First-principles data

Crystal & Space group & System & Theory & Remark & Substitution energy [eV] \\
\hline
trigonal HfNbSnS$_6$ & P3m1, no. 156 & Se dopant on a S site (Se$_\text{S}$) (site 5 of 6), 1 of 24 replaced & PBE+D3(BJ) & - & 0.37 \\
tetragonal YScPt$_2$Bi$_2$ & P-4m2, no. 115 & Sn dopant on a Bi site (Sn$_\text{Bi}$) (site 2 of 2), 1 of 8 replaced & PET-MAD-S 1.6+D3(BJ) (machine-learned potential) & - & -0.30 \\
CuAu-type In$_{0.5}$Ga$_{0.5}$As & - & Se dopant on an As site (Se$_\text{As}$), 1 of 16 replaced & PBEsol & doubtful: it includes the strain energy of another functional's geometry & 0.08 \\
Pb3Sn2S4Se & Cm & Ga substituting for Sn (next to 3 S and 3 Se), 1 in 6 & PET-MAD-S 1.6 (machine-learned potential) & - & 0.19 \\
trigonal ordered Sn$_{0.0625}$Ge$_{0.9375}$ & P3m1, no. 156 & Sb dopant on a Ge site (Sb$_\text{Ge}$) (site 5 of 15), 1 of 45 replaced & PBE & doubtful: it includes the strain energy of another functional's geometry & 0.59 \\
Be3ZnO4 & Amm2 & N substituting for O (next to 4 Be), 1 in 16 & PBEsol & doubtful: it includes the strain energy of another functional's geometry & 5.33 \\
hexagonal ordered Ta$_{0.5}$Nb$_{0.5}$N & P-6m2, no. 187 & C dopant on a N site (C$_\text{N}$), 1 of 24 replaced & PBEsol & - & 1.17 \\
tetragonal ordered Mg$_2$Sn$_{0.5}$Ge$_{0.5}$ & P4/mmm, no. 123 & N dopant on a Ge site (N$_\text{Ge}$), 1 of 4 replaced & PET-OMat-S (machine-learned potential) & - & 1.26 \\
B3 AlP & - & As dopant on a P site (As$_\text{P}$), 1 of 16 replaced & PW91 & - & 0.35 \\
TaS2 & - & P substituting for S in a sheet, 1 in 24 & PET-OMAD-S (machine-learned potential) & - & 1.60 \\
rhombohedral ordered ZnSe$_{0.5}$Te$_{0.5}$ & R3m, no. 160 & As dopant on a Se site (As$_\text{Se}$), 1 of 7 replaced & PBEsol & - & 1.60 \\
CdHg4Te5 & F222 & Cu substituting for Hg (site 1 of 2), 1 in 12 & r2SCAN+rVV10 & doubtful: it includes the strain energy of another functional's geometry & 0.46 \\
monoclinic LaYGeO$_5$ & Pc, no. 7 & N dopant on an O site (N$_\text{O}$) (site 4 of 10), 1 of 20 replaced & SevenNet-0 (machine-learned potential) & - & 4.81 \\
Tl3SbS3 & R3m & P substituting for S, 1 in 12 & PBEsol & - & 1.92 \\
rhombohedral PtHg$_2$GaPb$_2$ & R-3m, no. 166 & Ag dopant on a Pt site (Ag$_\text{Pt}$), 1 of 4 replaced & PET-OMat-S (machine-learned potential) & - & 0.74 \\
rhombohedral La$_5$YO$_9$ & R3, no. 146 & N dopant on an O site (N$_\text{O}$) (site 2 of 5), 1 of 18 replaced & MACE-MPA-0 (machine-learned potential) & - & 4.63 \\
Ba5Sn3 & Fmmm & In substituting for Sn (8-fold site), 1 in 12 & PBE & doubtful: it includes the strain energy of another functional's geometry & 0.82 \\
cubic Na$_5$C$_3$N$_6$ & Im-3m, no. 229 & P dopant on a C site (P$_\text{C}$), 1 of 6 replaced & r2SCAN & doubtful: it includes the strain energy of another functional's geometry & 0.90 \\
monoclinic Zr$_3$Ta$_2$C$_5$ & C2/m, no. 12 & Ti dopant on a Zr site (Ti$_\text{Zr}$) (site 2 of 2), 1 of 9 replaced & PBE & - & 0.36 \\
TiReSi & P31m & V substituting for Re, 1 in 9 & PET-OMat-S (machine-learned potential) & - & 0.25 \\
monoclinic TiPtNi$_2$Si$_4$ & Pm, no. 6 & Co dopant on a Ni site (Co$_\text{Ni}$) (site 1 of 2), 1 of 8 replaced & PBE & - & 0.07 \\
rhombohedral Sr$_2$BN$_2$Br & R-3m, no. 166 & S dopant on a Br site (S$_\text{Br}$), 1 of 4 replaced & LDA & doubtful: it includes the strain energy of another functional's geometry & 2.31 \\
PtAu & P-6m2 & Cu substituting for Au, 1 in 18 & PET-OMat-S (machine-learned potential) & - & -0.41 \\
rhombohedral ordered Sn$_{0.25}$Ge$_{0.125}$Si$_{0.625}$ & R3m, no. 160 & Bi dopant on a Si site (Bi$_\text{Si}$) (next to 4 Si), 1 of 20 replaced & r2SCAN & - & 1.11 \\
monoclinic MgTiO$_3$ & C2/m, no. 12 & N dopant on an O site (N$_\text{O}$) (3-fold site), 1 of 18 replaced & PBE & doubtful: it includes the strain energy of another functional's geometry & 5.08 \\
trigonal Ga$_2$AlSb$_3$ & P3m1, no. 156 & Mg dopant on an Al site (Mg$_\text{Al}$) (site 1 of 2), 1 of 6 replaced & PBE+D3 & doubtful: it includes the strain energy of another functional's geometry & 0.26 \\
tetragonal KInTe$_2$ & I4/mcm, no. 140 & Zn dopant on an In site (Zn$_\text{In}$), 1 of 8 replaced & PBE & doubtful: it includes the strain energy of another functional's geometry & 0.92 \\
rhombohedral LaTi$_2$BiO$_6$ & R32, no. 155 & Cl dopant on an O site (Cl$_\text{O}$) (3-fold site), 1 of 18 replaced & LAK & doubtful: it includes the strain energy of another functional's geometry & 3.08 \\
tetragonal GdBi$_2$O$_4$I & P4/mmm, no. 123 & La dopant on a Gd site (La$_\text{Gd}$), 1 of 4 replaced & PBEsol & - & 0.10 \\
SnCuO2 & P4mm & Mg substituting for Cu, 1 in 8 & r2SCAN & doubtful: it includes the strain energy of another functional's geometry & -4.05 \\
hexagonal MoSeTe & P6$_3$mc, no. 186 & Cl dopant on a Se site (Cl$_\text{Se}$), +1% biaxial strain in the (0001) plane, 1/8 doping & LDA & - & 0.40 \\
Ga2In3As5 & Cm & Ge substituting for In (site 3 of 3), 1 in 9 & r2SCAN & doubtful & 1.06 \\